Calculated properties

gas-phase oxidative addition of Si$_{2}$H$_{6}$ to Pt(PF$_{3}$)$_{3}$ to form Pt(SiH$_{3}$)$_{2}$(PF$_{3}$)$_{3}$ by ωB97X-D3(BJ) → Hirshfeld charge q_Pt in reactant 1 -0.03 e, second-reactant Si-Si bond length for the bond that reacts 2.33 Å, MBO of the reacting Si–Si bond in reactant 2 0.95, Hirshfeld stockholder charge on the Si atom where the second reactant reacts 0.2 e
homogeneous gas reaction in which PtCl2(CO) oxidatively adds NH3 to afford PtH(NH2)Cl2(CO) by ωB97X-D3(BJ) → Hirshfeld charge q_Pt in reactant 1 0.41 e, d(N–H) of the reacting bond in the second reactant 1.01 Å, Mayer bond order (MBO) of the reactive N–H bond in the second reactant 1.00, q(N) (Hirshfeld, second reactant) -0.33 e
the gas-phase oxidative addition Pt(PF3)3 + SiH4 → PtH(SiH3)(PF3)3 by ωB97X-D3(BJ) → Hirshfeld charge q_Pt in reactant 1 -0.03 e, d(Si–H) of the reacting bond in the second reactant 1.48 Å, Mayer bond order (MBO) of the reactive Si–H bond in the second reactant 0.96, q(Si) (Hirshfeld, second reactant) 0.29 e
the gas-phase oxidative addition Pt(CH3)2(cod) + CH3OH → PtH(CH3O)(CH3)2(cod), cod: 1,5-cyclooctadiene by ωB97X-D3(BJ) → Hirshfeld charge q_Pt in reactant 1 0.36 e, d(O–H) of the reacting bond in the second reactant 0.96 Å, Mayer bond order (MBO) of the reactive O–H bond in the second reactant 0.98, q(O) (Hirshfeld, second reactant) -0.26 e
gas-phase oxidative addition Pt(CH3)2(cod) + NH3 → PtH(CH3)2(NH2)(cod), cod: 1,5-cyclooctadiene by ωB97X-D3(BJ) → Hirshfeld charge q_Pt in reactant 1 0.36 e, d(N–H) of the reacting bond in the second reactant 1.01 Å, Mayer bond order (MBO) of the reactive N–H bond in the second reactant 1.00, q(N) (Hirshfeld, second reactant) -0.33 e